First-principles data

With r2SCAN, we obtain for Sr₂Cu₅Ge₃ (#72) an electrons per atom (filled shells, Cu 3d) of 9.8, a band centre from the Fermi level (filled shells, Cu 3d) of -3.10 eV, an electrons per atom (filled shells, Ge 4s) of 1.6, a band centre from the Fermi level (filled shells, Ge 4s) of -8.52 eV, an electrons per atom (filled shells, Ge 4p) of 3.6 and a band centre from the Fermi level (filled shells, Ge 4p) of -2.70 eV. Calculations on BaLaSb₂S₆ (#14) with r2SCAN+rVV10 yield an electrons per atom (filled shells, Ba 5p) of 6.0, a band centre from the valence band top (filled shells, Ba 5p) of -12.76 eV, an electrons per atom (filled shells, La 5d) of 1.8, an electrons per atom (filled shells, La 4f) of 0.2, a band centre from the valence band top (filled shells, La 4f) of -1.94 eV and an electrons per atom (filled shells, Sb 5s) of 1.8. Calculations on BaCuFeF₇ (#9) with r2SCAN+U yield an electrons per atom (filled shells, Ba 5p) of 6.0, a band centre from the valence band top (filled shells, Ba 5p) of -9.74 eV, an electrons per atom (filled shells, Cu 3d) of 9.1, a band centre from the valence band top (filled shells, Cu 3d) of -2.71 eV, an electrons per atom (filled shells, Fe 3d) of 5.5 and a band centre from the valence band top (filled shells, Fe 3d) of -6.07 eV. Calculations on PrPt (#63) with r2SCAN yield an electrons per atom (filled shells, Pr 5d) of 2.1, a band centre from the Fermi level (filled shells, Pr 5d) of -2.66 eV, an electrons per atom (filled shells, Pt 5d) of 9.0 and a band centre from the Fermi level (filled shells, Pt 5d) of -3.27 eV. Calculations on Zr₂Ga₂Al (#12) with r2SCAN yield an electrons per atom (filled shells, Zr 4d) of 3.1, a band centre from the Fermi level (filled shells, Zr 4d) of -1.70 eV, an electrons per atom (filled shells, Ga 4s) of 1.0, a band centre from the Fermi level (filled shells, Ga 4s) of -6.98 eV, an electrons per atom (filled shells, Ga 4p) of 2.4 and a band centre from the Fermi level (filled shells, Ga 4p) of -2.89 eV. With r2SCAN+U, we obtain for Zn3Mn3(AsO4)4 (P21/c) an electrons per atom (filled shells, As 4p) of 1.2, a band centre from the valence band top (filled shells, As 4p) of -5.86 eV, an electrons per atom (filled shells, O 2p) of 5.1 and a band centre from the valence band top (filled shells, O 2p) of -3.73 eV. Calculations on Sc₄SnC₂As (#187) with r2SCAN yield an electrons per atom (filled shells, Sc 3d) of 1.7, an electrons per atom (filled shells, Sn 5s) of 1.6, a band centre from the Fermi level (filled shells, Sn 5s) of -7.04 eV, an electrons per atom (filled shells, Sn 5p) of 2.9, a band centre from the Fermi level (filled shells, Sn 5p) of -2.31 eV and an electrons per atom (filled shells, C 2p) of 3.5. With r2SCAN+rVV10, we obtain for In₁₅SnBi₄ (#123) an electrons per atom (filled shells, Sn 5p) of 2.3, a band centre from the Fermi level (filled shells, Sn 5p) of -3.04 eV, an electrons per atom (filled shells, Bi 6s) of 1.8, a band centre from the Fermi level (filled shells, Bi 6s) of -10.58 eV, an electrons per atom (filled shells, Bi 6p) of 3.0 and a band centre from the Fermi level (filled shells, Bi 6p) of -2.84 eV. Calculations on Tl₃FeF₆ (#14) with r2SCAN+U yield an electrons per atom (filled shells, F 2p) of 5.6 and a band centre from the valence band top (filled shells, F 2p) of -2.86 eV. With r2SCAN, we obtain for Li2PdP4O12 (P-1) an electrons per atom (filled shells, Pd 4d) of 8.5, a band centre from the valence band top (filled shells, Pd 4d) of -1.12 eV, an electrons per atom (filled shells, P 3p) of 1.1, a band centre from the valence band top (filled shells, P 3p) of -6.63 eV, an electrons per atom (filled shells, O 2p) of 4.9 and a band centre from the valence band top (filled shells, O 2p) of -3.98 eV. Calculations on NaCSO₃Cl₃·H₂O (#14) with r2SCAN+rVV10 yield an electrons per atom (filled shells, Cl 3p) of 5.0, a band centre from the valence band top (filled shells, Cl 3p) of -2.02 eV, an electrons per atom (filled shells, O 2p) of 4.9 and a band centre from the valence band top (filled shells, O 2p) of -2.53 eV. Calculations on Cs₂Cu₃ZrF₁₂ (#166) with r2SCAN+U yield an electrons per atom (filled shells, Cs 5p) of 6.0, a band centre from the valence band top (filled shells, Cs 5p) of -5.79 eV, an electrons per atom (filled shells, Cu 3d) of 9.1, a band centre from the valence band top (filled shells, Cu 3d) of -2.43 eV, an electrons per atom (filled shells, Zr 4d) of 1.5 and a band centre from the valence band top (filled shells, Zr 4d) of -3.95 eV. Calculations on CmBr₃·6H₂O (#13) with r2SCAN+rVV10 yield an electrons per atom (filled shells, Cm 6d) of 1.2, a band centre from the valence band top (filled shells, Cm 6d) of -3.13 eV, an electrons per atom (filled shells, Cm 5f) of 7.1, a band centre from the valence band top (filled shells, Cm 5f) of -0.71 eV, an electrons per atom (filled shells, O 2p) of 4.9 and a band centre from the valence band top (filled shells, O 2p) of -4.30 eV. Calculations on C₁₅H₁₂N₂O₂ (#4) with r2SCAN+rVV10 yield an electrons per atom (filled shells, C 2p) of 2.8, a band centre from the valence band top (filled shells, C 2p) of -5.21 eV, an electrons per atom (filled shells, H 1s) of 0.7, a band centre from the valence band top (filled shells, H 1s) of -6.06 eV, an electrons per atom (filled shells, O 2p) of 4.4 and a band centre from the valence band top (filled shells, O 2p) of -4.18 eV. Calculations on BaCa₂Zn (#71) with r2SCAN yield an electrons per atom (filled shells, Ba 5p) of 6.0, a band centre from the Fermi level (filled shells, Ba 5p) of -14.34 eV, an electrons per atom (filled shells, Zn 3d) of 10 and a band centre from the Fermi level (filled shells, Zn 3d) of -7.16 eV. With r2SCAN+U+rVV10, we obtain for MnScInBr6 (P312) an electrons per atom (filled shells, Mn 3d) of 5.2, a band centre from the valence band top (filled shells, Mn 3d) of -3.91 eV, an electrons per atom (filled shells, Sc 3d) of 1.5, an electrons per atom (filled shells, In 5s) of 1.9, a band centre from the valence band top (filled shells, In 5s) of -2.32 eV and an electrons per atom (filled shells, In 5p) of 0.8.